Computed values

Q: What does rev-vdW-DF2 give for the reaction AlH3F* → AlH3* + F* on Al-terminated D023-ZrAl3(110) (remark: this method missed its lab check)?
A: The activation barrier from the adsorbed reactant is 0.19 eV.

Task: estimate the optB88-vdW//rev-vdW-DF2 result for the reaction SiCl2F2* → SiCl2F* + F* on Si-terminated HfSi(210) (axes b < c < a) (remark: the same calculation in rev-vdW-DF2 missed its lab check; DFT didn't follow the whole path).
Answer: activation barrier from the adsorbed reactant 0.35 eV and energy of the transition state relative to the gas-phase reactant -0.28 eV

Task: estimate the r²SCAN+rVV10//rev-vdW-DF2 result for H transfer from adsorbed Ti(CH3)Cl3 to the Si/Ti-terminated C54-TiSi2(131) surface (unit cell with a < b < c) to give Ti(CH2)Cl3* and H* (remark: the same calculation in rev-vdW-DF2 missed its lab check; a lower path, on which other bonds change too, may exist; it probably has a faster way to split).
Answer: activation barrier from the adsorbed reactant 1.39 eV and energy of the transition state relative to the gas-phase reactant -1.85 eV

Q: What does rev-vdW-DF2 give for the reaction Co(iPr-dad)2* → Co(iPr-dad)* + iPr-dad* on Co/Si-terminated CoSi2(110) (iPr-dad: 1,4-diisopropyl-1,4-diazabutadiene) (remark: this method missed its lab check)?
A: The activation barrier from the adsorbed reactant is 0.63 eV and the energy of the transition state relative to the gas-phase reactant is -1.01 eV.

Q: What does RPBE//rev-vdW-DF2 give for hfac ligand decomposition on Ir(100) (hfac* → CF3C(O)CC(CF3)O* + H*) (hfac: hexafluoroacetylacetonate)?
A: The activation barrier from the adsorbed reactant is 0.89 eV.

Task: estimate the optB88-vdW//rev-vdW-DF2 result for the dissociation of adsorbed CH3OH to adsorbed CH2OH and H on Ru(0001) with 2.5 preadsorbed acetylacetonate ligands per nm² (1.59 nm² cell, acac: acetylacetonate) (remark: the same calculation in rev-vdW-DF2 missed its lab check on clean surfaces' barriers; the barrier may be too high, as the path starts above the reactants' lowest state).
Answer: activation barrier from the adsorbed reactant 1.06 eV, reverse activation barrier from the separately adsorbed products 1.06 eV and energy of the transition state relative to the gas-phase reactant 0.17 eV

Task: estimate the optB88-vdW//rev-vdW-DF2 result for the reaction Al(N(CH3)2)Cl* → AlCl* + N(CH3)2* on Al/Cu-terminated θ-CuAl2(101) (remark: the same calculation in rev-vdW-DF2 missed its lab check).
Answer: activation barrier from the adsorbed reactant 0.73 eV

Task: estimate the rev-vdW-DF2 result for the reaction Al(CH3)3* → Al(CH3)2* + CH3* on Al-terminated RuAl(100) precovered with 3.1 (Cp) per nm² (slab cell with a surface area of 1.61 nm²) (remark: this method missed its lab check on clean surfaces' barriers; the barrier may be far too high, as the path may not begin at the reactant's lowest pose).
Answer: activation barrier from the adsorbed reactant 1.60 eV and energy of the transition state relative to the gas-phase reactant 0.94 eV

Task: estimate the optB88-vdW//rev-vdW-DF2 result for Rh(acac)(CO)2* → Rh(CH3C(O)CHC(CH2)O)(CO)2* + H* on Rh(111) with an Zn precoverage of 15.9 per nm² (1.57 nm² cell, acac: acetylacetonate) (remark: the same calculation in rev-vdW-DF2 missed its lab check on clean surfaces' barriers).
Answer: activation barrier from the adsorbed reactant 1.40 eV and energy of the transition state relative to the gas-phase reactant 0.32 eV

Task: estimate the optB88-vdW//rev-vdW-DF2 result for the reaction H2* → 2 H* on Si-terminated PtSi(011) (axes b < a < c) precovered with 12.7 Pt per nm² (slab cell with a surface area of 1.58 nm²) (remark: the same calculation in rev-vdW-DF2 missed its lab check on clean surfaces' barriers; the surface itself rearranges; the layer rearranges into a lower form than its reference; it may split as it lands; the layer has a lower arrangement that the search missed; counts from the reactant's rearranged layer; the layer is metastable).
Answer: activation barrier from the adsorbed reactant 0.06 eV

Task: estimate the optB88-vdW//rev-vdW-DF2 result for the reaction CHNH* → HCN* + H* on Al-terminated NiAl(100) (remark: the same calculation in rev-vdW-DF2 missed its lab check).
Answer: activation barrier from the adsorbed reactant 2.05 eV

Q: What does r²SCAN+rVV10//rev-vdW-DF2 give for decomposition of adsorbed CH3C(C)O to adsorbed CH3CO and adsorbed atomic carbon on the Pt(111) surface (remark: the same calculation in rev-vdW-DF2 missed its lab check)?
A: The activation barrier from the adsorbed reactant is 0.97 eV.

Task: estimate the RPBE//rev-vdW-DF2 result for Al(CH3)2Cl* dissociation to Al(CH3)2* and Cl* on the Al/Sc-terminated Al3Sc(111) surface at a preadsorbed CH3 coverage of 8.6 nm⁻² (slab cell with a surface area of 1.16 nm²) (remark: the reactant is unbound in this method, so this means little).
Answer: activation barrier from the adsorbed reactant 2.04 eV

Q: What does RPBE//rev-vdW-DF2 give for the reaction SiH2I2* → SiH2I* + I* on Co/Si-terminated CoSi(100) precovered with 1.9 (Cp) per nm² (1.56 nm² cell) (remark: it may split as it lands; the barrier may be too high, as the path starts above the reactants' lowest state)?
A: The activation barrier from the adsorbed reactant is 0.57 eV.

Task: estimate the optB88-vdW//rev-vdW-DF2 result for the reaction MoCp2Cl2* → Mo(cyclo[CCHCHCHCH])CpCl2* + H* on Mo(110) precovered with 9.1 NH per nm² (slab cell with a surface area of 1.75 nm²) (remark: the same calculation in rev-vdW-DF2 missed its lab check on clean surfaces' barriers; the layer rearranges into a higher form than its reference, and a lower one may exist; an adsorbed state may be short-lived; the layer has a lower arrangement that the search missed; the barrier may be too low, as DFT didn't follow the whole path).
Answer: activation barrier from the adsorbed reactant 0.67 eV

Task: estimate the RPBE//rev-vdW-DF2 result for Hf(NH2)I4(ads) → HfI4(ads) + NH2(ads) on mixed-terminated (Hf/N) HfN(100).
Answer: activation barrier from the adsorbed reactant 1.06 eV